First-principles data

Calculations on Na2AgCr2O8 (space group P21/c) with r2SCAN+U yield a formation energy of -1.58 eV atom⁻¹.
Calculations on IrZn<sub>2</sub>Sb (iridium zinc antimonide) (space group P6<sub>3</sub>/mmc) with r2SCAN+rVV10 yield a formation energy of 0.00 eV atom⁻¹.
Calculations on Hg<sub>2</sub>CdSe<sub>2</sub> (mercury cadmium selenide) (space group R-3m) with DFT (PBEsol) yield a formation energy of -0.23 eV atom⁻¹.
Calculations on intermetallic MnCo<sub>2</sub>Ga<sub>5</sub> (space group R-3m) with r2SCAN meta-GGA yield a formation energy of -0.10 eV atom⁻¹.
Calculations on K<sub>4</sub>Cr<sub>4</sub>Te<sub>7</sub>Se (space group R3m) with HSE06 hybrid DFT yield a formation energy of -0.77 eV atom⁻¹.
With r2SCAN+rVV10, we obtain for FeHfZrS<sub>5</sub> (iron hafnium zirconium sulfide) (space group C2/m) a formation energy of -1.46 eV atom⁻¹.
With r2SCAN+rVV10, we obtain for RuTeS (space group Pca21) a formation energy of -0.50 eV atom⁻¹.
With r2SCAN+rVV10, we obtain for Sn<sub>2</sub>SbO<sub>6</sub> (space group P-1) a formation energy of -1.82 eV atom⁻¹.
Calculations on AlMo<sub>4</sub>N<sub>5</sub> (aluminum molybdenum nitride) (space group P6<sub>3</sub>mc) with r2SCAN meta-GGA yield a formation energy of -0.67 eV atom⁻¹.
With r2SCAN meta-GGA, we obtain for Hf<sub>2</sub>CuSi<sub>3</sub> (hafnium copper silicide) (space group Pmmn) (spin-paired calculation) a formation energy of -0.39 eV atom⁻¹.
With r2SCAN meta-GGA, we obtain for intermetallic Hf<sub>2</sub>V<sub>5</sub>Ni<sub>3</sub> (space group Pmma) a formation energy of -0.22 eV atom⁻¹.
Calculations on Bi<sub>2</sub>SiTe<sub>5</sub> (space group P1) with r2SCAN+rVV10 yield a formation energy of -0.20 eV atom⁻¹.
With r2SCAN+rVV10, we obtain for Ge<sub>3</sub>As<sub>6</sub>S (space group C2/m) a formation energy of -0.09 eV atom⁻¹.
Calculations on Ba<sub>3</sub>LaCuAs<sub>4</sub> (barium lanthanum copper arsenide) (space group P2<sub>1</sub>/m) with r2SCAN meta-GGA yield a formation energy of -1.21 eV atom⁻¹.
Calculations on Cu<sub>2</sub>HgBeO<sub>5</sub> (copper mercury beryllium oxide) (space group C2/m) with r2SCAN+rVV10 yield a formation energy of -0.99 eV atom⁻¹.
With r2SCAN meta-GGA, we obtain for intermetallic Co<sub>7</sub>Zn (space group Fm-3m) a formation energy of 0.05 eV atom⁻¹.
With r2SCAN meta-GGA, we obtain for ZnRh<sub>2</sub>O<sub>5</sub> (zinc rhodium oxide) (space group Pmn2<sub>1</sub>) a formation energy of -1.08 eV atom⁻¹.
With r2SCAN+rVV10, we obtain for V<sub>3</sub>NiSb<sub>5</sub> (vanadium nickel antimonide) (space group P2<sub>1</sub>) a formation energy of -0.19 eV atom⁻¹.
Calculations on Cs3CI2 (space group R-3c) with r2SCAN meta-GGA yield a formation energy of -1.09 eV atom⁻¹.
Calculations on Cm6NiSi2 (space group P-62m) with r2SCAN meta-GGA yield a formation energy of -0.40 eV atom⁻¹.
With r2SCAN meta-GGA, we obtain for Ba3Zn3N4 (space group C2/m) a formation energy of -0.36 eV atom⁻¹.
Calculations on Ag<sub>2</sub>MgGeTe<sub>4</sub> (space group I-42m) with r2SCAN+rVV10 yield a formation energy of -0.28 eV atom⁻¹.
With r2SCAN+rVV10, we obtain for NaCl-type zirconium monoarsenide (spin-paired calculation) a formation energy of -1.29 eV atom⁻¹.
Calculations on CuMg<sub>2</sub>InSe<sub>4</sub> (copper magnesium indium selenide) (space group Cm) with r2SCAN+rVV10 yield a formation energy of -0.96 eV atom⁻¹.
Calculations on Mg<sub>2</sub>IrO<sub>4</sub> (magnesium iridium oxide) (space group C222<sub>1</sub>) (spin-paired calculation) with r2SCAN meta-GGA yield a formation energy of -2.04 eV atom⁻¹.
With r2SCAN meta-GGA, we obtain for AuAlSi<sub>2</sub> (gold aluminum silicide) (space group P2<sub>1</sub>/m) a formation energy of -0.17 eV atom⁻¹.
Calculations on CrSi<sub>2</sub>O<sub>5</sub> (space group C2/m) with r2SCAN+U+rVV10 yield a formation energy of -2.73 eV atom⁻¹.
With r2SCAN meta-GGA, we obtain for BaAuInO4 (space group P4/nmm) a formation energy of -1.40 eV atom⁻¹.
With LAK, we obtain for Ba<sub>4</sub>SiP<sub>4</sub> (space group P-43n) a formation energy of -1.15 eV atom⁻¹.
With r2SCAN+rVV10, we obtain for CuSnP (space group P3m1) a formation energy of -0.04 eV atom⁻¹.
With r2SCAN+rVV10, we obtain for Cu<sub>2</sub>TeS<sub>3</sub> (space group P-1) (spin-paired calculation) a formation energy of -0.14 eV atom⁻¹.
With r2SCAN meta-GGA, we obtain for NaCr<sub>3</sub>Se<sub>5</sub> (sodium chromium selenide) (space group Cmcm) a formation energy of -0.85 eV atom⁻¹.